Calculated properties

Task: estimate the r2SCAN+U result for Ba2MnSi2O7 (P-42_1m, No. 113).
Answer: E above hull 0.0 meV atom⁻¹ and mass density 4.40 g/cm^3